MgZr8 (150) surface (No. 63); r2SCAN; workfunction 3.36 eV
CaZnGa3 (100) surface (No. 107); r2SCAN; workfunction 3.93 eV
Co3B (110) surface (No. 62); r2SCAN; workfunction 4.96 eV
Ca5Au2 (C2/c), (111) surface; r2SCAN; workfunction 2.71 eV
Fe6AlGe (111) surface (No. 123); r2SCAN; workfunction 4.31 eV
B20 CrGe (201) surface; PBEsol; workfunction 4.54 eV
PdPt4 (015) surface (No. 71); r2SCAN; workfunction 5.60 eV
HfGaGe (131) surface (No. 63); r2SCAN; workfunction 4.05 eV
Dy3Sc2S7 (C2/m), (31-1) surface; r2SCAN; workfunction 3.14 eV
Cr3Si-type Nb3Pt (221) surface; PBEsol; workfunction 4.05 eV
Zr2BeAs (P21/m), (012) surface; r2SCAN; workfunction 3.86 eV
Sc3Co (041) surface (No. 63), no spin; r2SCAN; workfunction 3.11 eV
Lu3Pd (110) surface (No. 62); r2SCAN; workfunction 3.52 eV
RbAu2Sb2 (20-1) surface (No. 12); r2SCAN+rVV10; workfunction 2.72 eV
CeMgGa3 (112) surface (No. 119); r2SCAN+rVV10; workfunction 3.97 eV
Ag5Al4 (P-1), (-121) surface; r2SCAN; workfunction 4.55 eV
YPd2Si2 (116) surface (No. 139); r2SCAN+rVV10; workfunction 4.10 eV
Ti4SnC3 (10-10) surface (No. 194); r2SCAN+rVV10; workfunction 3.96 eV
Ta5Ru (310) surface (No. 12); r2SCAN; workfunction 4.68 eV
Y2Se (011) surface (No. 63); r2SCAN+rVV10; workfunction 3.14 eV
La3RuGe3 (Cmcm), (010) surface; r2SCAN; workfunction 2.35 eV
MnAu4 (121) surface (No. 87); r2SCAN; workfunction 4.89 eV
Pd5B2 (201) surface (No. 15); r2SCAN; workfunction 4.80 eV
ZrRhGe (Pnma), (112) surface; r2SCAN; workfunction 4.30 eV